## L12 SnPd₃ [Pm3̄m], uniaxial [111] strain of +1%, laterally clamped
DFT (PBE) results
E_strain: 1.186 meV per atom
uniaxial stress (tension positive): 2.259 GPa

## rhombohedral Pb₂SSe [R3̄m], applied [11̄00]–[0001] shear of +3%
DFT (PBE) results
E_strain: 3.428 meV per atom
shear stress: 1.293 GPa

## MnSn2 [I4/mcm]
LDA (VWN) results
electronic density of states near the Fermi level (within about 0.2 eV): 0.606 states/eV per atom
degree of spin polarisation around E_F: -32.13 %
maximum atom-resolved spin moment: 2.047 Bohr magnetons
measured: ordered moment 2.33 μB (for Mn)

## monoclinic Zr₂Hf₃N₅ [C2/m], (001)-plane biaxial strain: +3%
DFT (PBE) results
volume per atom: 12.3 Å³/atom

## orthorhombic SnSiO₄ [Cmmm]
DFT-LDA results
volume per atom: 9.7 Å³/atom

## tetragonal In₂Zn₂Na [I4/mmm], constrained to the NaZn₂Al₂ lattice
DFT-LDA results
average nearest-neighbor distance: 2.669 Å
average distance from the In site to its 5 nearest neighbors: 2.579 Å

## TaMnB4 [R3m]
r2SCAN meta-GGA results
remark: doubtful: it includes the strain energy of another functional's geometry
formation energy per atom: -0.43 eV atom⁻¹

## hexagonal InLa₂ [P6₃/mmc], constrained to the Gd₂In lattice
DFT (PBEsol) results
electronic density of states near the Fermi level (within about 0.2 eV): 1.293 states/eV per atom

## gamma-TiH [P42/mmc], +1.2% biaxial strain in the (001) plane
DFT (PBEsol) results
volume per atom: 9.8 Å³/atom

## cubic perovskite barium germanate [Pm3̄m], optimized from Pm-3m input geometry
rigid-ion Morse (force field) results
volume per atom: 12.0 Å³/atom

## hexagonal Fe₆ZrSi₆ [P6/mmm]
PET-OMat-S (machine-learned potential) results
remark: not the ground state
bulk modulus B: 183 GPa

## orthorhombic WVC [Pmn2₁], uniaxial [100] strain of -0.8%
DFT (PBE) results
maximum first-shell V–neighbour separation r_max: 2.060 Å
mean lateral strain ε_lat: 0.223 %

## 4H-zinc sulfide
DFT (PBE) results
lattice parameter a: 3.852 Å
c: 12.61 Å
crystal density: 3.994 g cm⁻³
average nearest-neighbor distance: 2.360 Å
shortest S–neighbor distance in the first coordination shell: 2.360 Å
maximum first-shell S–neighbour separation r_max: 2.365 Å
measured: a = 3.806, c = 12.44 Å (4H); ZnS (phase not stated): density 4 g/cm³ (pigment)

## ZrNiSi2 [Pmn21]
MACE-MPA-0 (machine-learned potential) results
volume per atom: 14.3 Å³/atom

## MgZn2Se3 [P3m1]
DFT (PBEsol) results
Debye characteristic temperature from elastic data: 256.3 K

## monoclinic hafnium titanate [Pc], (001)-plane biaxial strain: -1%
DFT (PBE) results
m_e*: 1.89 m₀

## trigonal GeSi₇C₈ [P3m1]
PET-OMAD-S (machine-learned potential) results
elastic modulus C44: 145.2 GPa
isotropic Poisson ratio (VRH): 0.179
empirically predicted hardness H_V: 25.67 GPa
aggregate compressional wave velocity V_P: 11.00 km s⁻¹
polycrystalline transverse sound velocity: 6.874 km s⁻¹
Debye characteristic temperature from elastic data: 1028 K

## TiNiSi4 [Amm2]
WC results
remark: doubtful: it includes the strain energy of another functional's geometry
formation energy per atom: -0.27 eV atom⁻¹

## Mg2ZnO3 [P-3m1], -1% biaxial strain in the (0001) plane
HSE06@PBE results
calculated energy gap: 5.36 eV

## triclinic HgZnAg₂As₂S₆ [P1]
r2SCAN meta-GGA results
remark: doubtful
harmonic mean of the directional hole effective masses: 1.268 m₀

## rhombohedral WCo₃Cu₃O₈ [R3̄m]
PBE+U results
formation energy per atom: -1.17 eV atom⁻¹

## hexagonal tungsten carbide [P6̄m2], (0001)-plane biaxial strain: +0.5%
DFT (PBE) results
remark: without LO-TO splitting
highest Γ-point phonon frequency: 597 cm^-1

## hexagonal cobalt monosilicide [P6₃/mmc], initial structure: NiAs type
SevenNet-l3i5 (machine-learned potential) results
energy relative to the P213 phase: 298.4 meV per atom

## SnSb2O6 [R3], +0.5% uniaxial strain along [11-20]
DFT-LDA results
volume per atom: 14.6 Å³/atom